ωB97M-V//ωB97X-D3(BJ) gives the gas-phase dissociation W(OMe)2⁻ → W(OMe) + OCH3⁻ (remark: not checked against measurements; a ground state's spin is unsure; the ion is at best metastable) a ΔE$_{diss}$(0 K) of 3.69 eV.
scalar-relativistic LDA predicts that a free pair of neutral technetium and iodine atoms (spin-polarized (unrestricted), lowest state found) (remark: unlike r2SCAN's) has a difference between the numbers of majority- and minority-spin electrons at 1 Å of 0.00, a difference between the numbers of majority- and minority-spin electrons at 1.5 Å of 0.00 and a difference between the numbers of majority- and minority-spin electrons at 2.4 Å of 4.
PBEsol + Landauer transport gives Cl at the asymmetric 82° grain boundary (-1 3 -2)/(-1 0 1) in C54 TiSi2 (lowest arrangement found, 4.97 solute atoms per nm², with a the shortest axis and c the longest) (remark: the same calculation in r2SCAN missed its lab check on pure metals' clean boundaries; the solute changed the boundary's structure; a lower structure may exist) an increase in resistance-area product over the clean boundary of 0.8 fΩ m², a RA product of 2.81 fΩ m², a R̄ (incident from ($\bar{1}$ 3 $\bar{2}$) grain) of 63.7 %, a R̄ (incident from ($\bar{1}$ 0 1) grain) of 64.6 % and a conductance per area from the Landauer formula of 0.2285 ×10¹⁵ S/m².
LAK predicts that GaPtCa in Pnma (at the r2SCAN equilibrium geometry, lattice constants ordered b < a < c) has a ρλ along the a axis at constant λ of 14.8 ×10⁻¹⁶ Ω m², a ρ₀λ product along b (constant mean free path approximation) of 10.5 ×10⁻¹⁶ Ω m², a product of bulk resistivity and electron mean free path for current along c, with constant mean free path of 23.4 ×10⁻¹⁶ Ω m² and a product of bulk resistivity and electron mean free path ρ$_{0λ}$ (constant λ, conductivity averaged over directions) of 14.6 ×10⁻¹⁶ Ω m².